MACE-MPA-0 (machine-learned potential) gives monoclinic TaMo₂Se₃S₃ (space group Cm) (remark: doubtful: it includes the strain energy of another functional's geometry) an energy of mixing from TaMo2Se6 and TaMo2S6 in the Cm structure of -0.404 meV/atom.
vdW-DF2 gives TaMo2SeS5 (space group Cm) (remark: doubtful: it includes the strain energy of another functional's geometry) an energy of mixing from TaMo2Se6 and TaMo2S6 in the Cm structure of -1.841 meV/atom.
MACE-MPA-0 (machine-learned potential) predicts that monoclinic TaMo₂Se₄S₂ (space group Cm) (remark: doubtful: it includes the strain energy of another functional's geometry) has an energy of mixing from TaMo2Se6 and TaMo2S6 in the Cm structure of -8.893 meV/atom.